At the rev-vdW-DF2 level, tetragonal CrB (I41/amd) (-1.5% uniaxial strain along [100]) shows a N(E) within ~0.2 eV of EF of 0.514 states/eV per atom. According to PW91, NaZrAl4 (Pm) has a N(E) within ~0.2 eV of EF of 0.499 states/eV per atom. According to WC, Li4Na2HgPb (P4/mmm) (biaxially strained by +0.8% in the (001) plane) has a N(E) within ~0.2 eV of EF of 0.421 states/eV per atom. At the DFT-PBEsol level, Cu3Au-type TiZn3 shows a N(E) within ~0.2 eV of EF of 0.776 states/eV per atom, an average electron speed at the Fermi level of 3.580 10⁵ m/s, a polycrystalline shear modulus in the Voigt-Reuss-Hill approximation of 48.56 GPa, a Young's modulus (Voigt–Reuss–Hill average) of 127.7 GPa, an elastic stiffness c11 of 142.3 GPa and an elastic stiffness c12 of 101.3 GPa. According to vdW-DF-C09, Ni2Al (P-3m1) (biaxially strained by +1% in the (11-20) plane) has a N(E) within ~0.2 eV of EF of 0.528 states/eV per atom. At the DFT-PBEsol level, B1 InAs shows a N(E) within ~0.2 eV of EF of 0.576 states/eV per atom and an average electron speed at the Fermi level of 8.330 10⁵ m/s. At the DFT (r2SCAN) level, FeCoPtNi (Pmm2) (ε_[010] = -1.6%, uniaxial) shows a N(E) within ~0.2 eV of EF of 0.832 states/eV per atom, an average electron speed at the Fermi level of 3.154 10⁵ m/s, a near-EF spin polarization of -66.24 % and a largest local magnetic moment (spin contribution) of 3.021 μB. At the DFT-PBEsol level, Fe3Co2Pd2 (R3m) shows a N(E) within ~0.2 eV of EF of 1.126 states/eV per atom, a near-EF spin polarization of -67.17 % and a largest local magnetic moment (spin contribution) of 2.686 μB. At the PBE+D3(BJ) level, MoVS2Se2 (P-6m2) (+2.4% biaxial strain in (0001), no Poisson relaxation) shows a N(E) within ~0.2 eV of EF of 0.188 states/eV per atom, a near-EF spin polarization of -25.07 %, a largest local magnetic moment (spin contribution) of 0.886 μB, a ΔE vs. the undeformed cell of 13.79 meV per atom and an average in-plane stress (σxx + σyy)/2 (tensile > 0) of 4.992 GPa. At the DFT-PBE level, AgIn2 (R3m) (under 0.5 GPa) shows a N(E) within ~0.2 eV of EF of 0.394 states/eV per atom. According to AM05, η2-AlCu (C2/m) (biaxially strained by -1.2% in the (100) plane) has a N(E) within ~0.2 eV of EF of 0.210 states/eV per atom. According to LAK, TiTaVN3 (Imm2) has a N(E) within ~0.2 eV of EF of 0.536 states/eV per atom. According to DFT (r2SCAN), WSe3 (Pm-3m) has a N(E) within ~0.2 eV of EF of 0.702 states/eV per atom and a relative energy vs. the P4/ncc polymorph of 379.0 meV per atom. According to DFT-PBE, Mn2RuCo (Pmmm) (on the lattice of Mn2FeCo) has a N(E) within ~0.2 eV of EF of 1.645 states/eV per atom, an average electron speed at the Fermi level of 2.627 10⁵ m/s, a near-EF spin polarization of 2.12 % and a largest local magnetic moment (spin contribution) of 1.520 μB. According to LDA (VWN), WMo (Cmmm) (+1.6% axial strain along [001] at fixed cross-section) has a N(E) within ~0.2 eV of EF of 0.570 states/eV per atom and an average electron speed at the Fermi level of 7.525 10⁵ m/s. According to DFT-PBE, AlGa3Bi4 (P-43m) has a N(E) within ~0.2 eV of EF of 0.085 states/eV per atom. According to DFT-PBEsol, NbCrMo (P3m1) (on the lattice of NbWMo) has a N(E) within ~0.2 eV of EF of 0.648 states/eV per atom and an average electron speed at the Fermi level of 5.820 10⁵ m/s. At the DFT-PBEsol level, RuPtPdNi (Pmmm) (lattice parameters set to FePtPdNi values) shows a N(E) within ~0.2 eV of EF of 1.508 states/eV per atom, an average electron speed at the Fermi level of 2.865 10⁵ m/s and a largest local magnetic moment (spin contribution) of 0.000 μB. According to r²SCAN+rVV10, YCl (R-3m) (remark: doubtful: the average over energy may be far from the value at the Fermi level itself, and can even change the other way) has a N(E) within ~0.2 eV of EF of 1.806 states/eV per atom. At the DFT-PBEsol level, hexagonal close-packed Ru shows a N(E) within ~0.2 eV of EF of 0.769 states/eV per atom and an average electron speed at the Fermi level of 6.945 10⁵ m/s. According to r²SCAN+D4, CuS (P42/mmc) (ε_[110] = -1.5%, uniaxial) has a N(E) within ~0.2 eV of EF of 0.382 states/eV per atom, an average electron speed at the Fermi level of 6.338 10⁵ m/s, a ΔE vs. the undeformed cell of -0.040 meV per atom and a uniaxial stress (tension positive) of 0.041 GPa. According to DFT (r2SCAN), SiC (P63/mmc) (ε_[11-20] = +1%, uniaxial) has a N(E) within ~0.2 eV of EF of 0.102 states/eV per atom. At the DFT-PBE level, Ag3Cd (P63/mmc) (ε_[11-20] = +1%, uniaxial) shows a N(E) within ~0.2 eV of EF of 0.222 states/eV per atom. According to DFT-PBE, Sr2NbSnO6 (P4/mmm) has a N(E) within ~0.2 eV of EF of 0.132 states/eV per atom.